Calculated properties

DFT (LDA) predicts that orthorhombic Ta₄NiAl₁₁ (C222, No. 21) (+2% biaxial strain in the (001) plane) has a density of states within about 0.4 eV of the Fermi energy of 0.387 states/eV per atom, a total energy per atom referenced to zero strain of 13.09 meV atom⁻¹ and an average in-plane normal stress (+ tensile, − compressive) of 6.768 GPa.